rev-vdW-DF2 run on NiCp2 adsorbed on Ni-terminated δ-Ni2Si(100) (axes b < a < c) precovered with 6.4 CH3 per nm², in-plane cell area 1.57 nm² finished: shortest bond from adsorbate C to surface Ni = 2.07 Å, longest Ni-C bond length within the adsorbate = 2.18 Å, longest C-C bond length within the adsorbate = 1.47 Å
ωB97M-V//ωB97X-D3(BJ) run on gas-phase unimolecular decomposition of the (CH2SiH3)2 cation to SiH3CHCH2SiH3 + H⁺, parent molecule: 1,4-disilabutane (remark: not checked against measurements) finished: dissociation energy at 0 K = 8.36 eV
HSE06+D3(BJ)//r2SCAN+rVV10 run on single Cu adatom on hydroxylated α-Al2O3(0001), with 15.3 bridging OH per nm², without surface reaction (remark: the same calculation in r2SCAN+rVV10 missed its lab check) finished: binding energy against the free atom (positive if bound) = 0.81 eV
LAK on r2SCAN geometries run on amorphous indium gallium zinc oxide with an atomic ratio of In:Ga:Zn = 3:2:1, O atom (bonded to 2 In and 2 Ga; to 2 In and 1 Ga without the defect; 3.14 Å from the defect) at an O vacancy holding one H (charge -1; as H on metal; the missing O was bonded to 2 In, 1 Ga and 1 Zn; nearest metals Ga at 2.1 Å, In at 2.1 Å, Zn at 2.4 Å, In at 2.5 Å and In at 3.6 Å) (remark: such values missed their lab check; a learned potential made the glass; metals trap two of the electrons, and in HSE06 such forms are almost never as stable as charge +1; includes a lasting rearrangement of the glass) finished: quadrupole coupling C_Q of ¹⁷O = 3.14 MHz
HISS run on baddeleyite-type hafnium oxide, Li substituting for Hf (Li_Hf), M_tot = 1 μ_B at q = 0, M_tot = 0 μ_B at q = -1 (remark: such values missed their lab check) finished: emission width at 0 K (electron capture at charge 0) = 0.61 eV
LAK on r2SCAN geometries run on amorphous indium gallium oxide with an atomic In:Ga ratio of 1:1, O atom (bonded to 1 In and 2 Ga; to 2 In and 2 Ga without the defect; 2.55 Å from the defect) at an O vacancy holding one H (charge -1; as H on metal; the missing O was bonded to 1 In and 2 Ga; nearest metals In at 1.5 Å, Ga at 1.7 Å, Ga at 2.7 Å, Ga at 3.5 Å and In at 3.7 Å) (remark: such values missed their lab check; a learned potential made the glass; metals trap two of the electrons, and in HSE06 such forms are almost never as stable as charge +1; the sign means little, as η is near 1) finished: quadrupole coupling C_Q of ¹⁷O = -3.89 MHz
rev-vdW-DF2 run on Rh(PF3) adsorbed on Rh(211) (remark: this method missed its lab check; some starts fell apart, so it may be short-lived) finished: formation energy (against Rh(s), HF(g), PH3(g) and H2(g)) = -2.78 eV
PBE0-D3(BJ)/SMD//B3LYP-D4 run on aqueous Si-O scission with HF2⁻ as the etching species (Si(OSiH3)3-OSiH3 cluster for SiO2), 3 added explicit waters, c(etchant) = 1 mol/L, along the associative path (remark: this method missed its lab check) finished: Gibbs energy of the reactant complex relative to the separated reactants (25 °C) = 38.8 kJ/mol, Gibbs energy of the first transition state relative to the separated reactants (Si-F forms, 25 °C) = 64.0 kJ/mol, Gibbs energy of the first intermediate relative to the separated reactants (adduct, 25 °C) = 45.4 kJ/mol, Gibbs energy of the second intermediate relative to the separated reactants (adduct, 25 °C) = 48.8 kJ/mol, Gibbs energy of the third transition state relative to the separated reactants (Si-O breaks, 25 °C) = 64.8 kJ/mol, Gibbs energy of the product complex relative to the separated reactants (25 °C) = 27.0 kJ/mol
DD-RSH-CAM run on aluminum nitride, Er substituting for Al (Er_Al) finished: zero phonon line (electron capture at charge +1) = 5.66 eV, relaxation energy (electron capture at charge +1) = 0.81 eV, mean phonon energy (electron capture at charge +1) = 73 meV, lower bound on the Huang Rhys factor (electron capture at charge +1) = 11.1, classical barrier to nonradiative capture (electron capture at charge +1) = 7.23 eV, emission peak if radiative (electron capture at charge +1) = 4.85 eV
transition-state theory on r2SCAN+rVV10 run on methylated amorphous SiO2 (a model of SiOCH), with 2.8 Si-CH3 and 1.4 OH per nm², reaction O-H* + TiCl4 → O-TiCl3* + HCl, 1.45 nm² cell, gas at 10 Pa (remark: not checked against measurements; one patch of a glass that a learned potential made; the slab may have a lower form) finished: Arrhenius activation energy of desorption of the gaseous product (250 °C) = 0.22 eV, log10 of the prefactor of desorption of the gaseous product in s⁻¹ (250 °C) = 14.3, log10 of the rate constant of desorption of the gaseous product in s⁻¹ (250 °C) = 12.2
r²SCAN run on amorphous indium gallium zinc oxide with an atomic ratio of In:Ga:Zn = 2:1:2, O atom (bonded to 2 In and 1 Ga; 2.67 Å from the defect) at interstitial H (charge +1; as a hydroxyl; nearest metals In at 2.6 Å, In at 2.7 Å, Zn at 2.7 Å, Zn at 2.8 Å and Zn at 3.0 Å) (remark: such values missed their lab check; a learned potential made the glass) finished: quadrupole coupling C_Q of ¹⁷O = 5.79 MHz, field-gradient asymmetry η = 0.11
HSE run on zirconium silicate [I41/amd, No. 141], Li at an interstitial site (Li_i) (remark: a lower state may be missing; a further charge may be stable; this method missed its lab check) finished: highest stable charge = 1 e, lowest stable charge = 0.00 e
ωB97M-V//ωB97X-D3(BJ) run on gaseous InCl2(NSi2H6), name: dichloro(disilylamido)indium (remark: not checked against measurements) finished: vertical ionization energy = 9.87 eV, vertical electron affinity = 0.78 eV, adiabatic electron affinity = 2.28 eV, anion vertical detachment energy = 3.46 eV
ωB97M-V/SMD//B3LYP-D4 run on intermediate in the aqueous oxidation of the Si-Sn bond of SiH2(OH)-SnH3 (a cluster model of SiGeSn) by peracetic acid, 3 further explicit waters, etchant at 1 mol/L, multistep oxidation; at this point: adduct finished: Si-Sn Wiberg bond order (bond to the leaving group) = 0.86, intrinsic atomic orbital charge on the central Si = 0.86 e, intrinsic atomic orbital charge on the leaving Sn = 0.38 e
B2GP-PLYP-D3(BJ)//ωB97X-D3(BJ) run on gas-phase dissociative electron attachment e⁻ + TeMeCl → TeMe + Cl⁻ (remark: not checked against measurements) finished: thermochemical threshold energy at 0 K = -0.96 eV
transition-state theory on r2SCAN+rVV10 run on bare W(110) slab, reaction C6H6N* + NH3 → aniline + NH2* at a full inhibitor layer of aniline (bound by aniline → C6H6N* + ½ H2; 2.0 per nm²), cell footprint 1.48 nm², gas pressure set to 10 Pa (remark: this method missed its lab check on layers' densities and losses; a higher saddle may lie on the way; the reference surface relaxed to a lower form) finished: Arrhenius activation energy of the reaction from the adsorbed state (250 °C) = 0.51 eV, log10 of the prefactor of the reaction from the adsorbed state in s⁻¹ (250 °C) = 12.0, log10 of the rate constant of the reaction from the adsorbed state in s⁻¹ (250 °C) = 7.1, log10 of the reverse rate constant in s⁻¹ (250 °C) = 12.9, log10 of the reaction probability per collision (250 °C) = -15.8
HSE06 (relaxed in HSE06) run on one added water molecule (whole or as two hydroxyls) in amorphous InGaZnO4 of low density (4.75 g/cm³), at a site beside a void where it rests at charge 0 as two hydroxyls, with O bonded to Ga at 1.89 Å, Ga at 2.19 Å, and O bonded to Zn at 1.88 Å, In at 2.20 Å (remark: a learned potential made the glass; not checked against measurements, and a related check on crystals missed; one site in one model; includes a lasting rearrangement of the glass) finished: energy as two hydroxyls less that as the whole molecule = -0.29 eV
harmonic transition-state theory on RPBE//rev-vdW-DF2 run on the reaction CH2CHCO* → CHCHCO* + H* on Co(0001) finished: log10 of the forward rate constant in s⁻¹ (200 °C) = 9.2, log10 of the forward rate constant in s⁻¹ (300 °C) = 9.9, log10 of the forward rate constant in s⁻¹ (400 °C) = 10.5, log10 of the backward rate constant in s⁻¹ (300 °C, per site at unit coverages) = 8.3
optB88-vdW on rev-vdW-DF2 geometries run on bare Cu(100), ordered monolayer of the thiol C12H26S (R-SH → RS* + ½ H2, R = dodecyl), 4.51 molecules per nm², 2 per cell (remark: not checked against measurements; without the metal adatoms that real thiolates bind) finished: reaction energy per molecule (from the uncoated surface and the gas, negative if favourable) = -2.70 eV
HISS run on H interstitial in 2:2:1 (In:Ga:Zn) amorphous In-Ga-Zn oxide, averaged across samples, E_F at the CBM, relative to half the H2 energy (remark: a learned potential made the glass; not checked against measurements) finished: formation energy at the most stable site (charge +1) = -0.80 eV, formation energy at the most stable site (charge -1, counting only the hydride at -1) = 0.17 eV
rev-vdW-DF2//r2SCAN+rVV10 run on OH-covered m-ZrO2(-111) with 4.5 nm⁻² bridge-bonded OH, after one-for-one Br-for-OH exchange of 0.8 OH nm⁻², reaction OH(surface) + 1/2 Br2(g) → Br(surface) + 1/2 O2(g) + 1/2 H2(g), surface area of 1.33 nm² per cell (remark: not checked against measurements) finished: mean reaction energy (from zero up to this coverage) = 1.32 eV
r²SCAN run on amorphous indium gallium zinc oxide with an atomic ratio of In:Ga:Zn = 2:1:1, O atom (bonded to 2 In, 1 Ga and 1 Zn; 2.88 Å from the defect) at interstitial H (charge +1; as a hydroxyl; nearest metals In at 2.5 Å, Ga at 2.7 Å, In at 2.7 Å, In at 2.8 Å and In at 3.1 Å) (remark: not checked against measurements; a learned potential made the glass; without the cell's charged background, about 0.2 eV higher per unit of positive charge; with the core hole its sign may differ) finished: initial-state O 1s binding-energy shift (relative to its element's mean in the defect-free film) = 0.48 eV, initial-state O 1s binding-energy shift (relative to the same atom without the defect) = 0.09 eV
PBEsol ΔSCF on r2SCAN geometries run on β-silicon nitride [P63/m, No. 176], Sb substituting for N (Sb_N), charge +2, on the N site with 3 Si at 1.73 Å, atom: Sb with 5 N at 2.33 to 3.00 Å and 3 Si at 2.36 Å, part of the defect (remark: such values missed their lab check, which had only other elements) finished: core-level Sb 3d binding-energy shift (relative to Sb on Si's site at charge +1) = -1.80 eV
HSE run on germanium, vacancy-Ga pair (Va_Ge–Ga_Ge), M_tot = 1 μ_B at q = -2, M_tot = 0 μ_B at q = -3 (remark: less sure for a partly filled level; depends on the cell's size) finished: mass-weighted displacement ΔQ between the charge states (-2/-3) = 1.76 amu^½ Å, largest displacement of an atom between the charge states (-2/-3) = 0.08 Å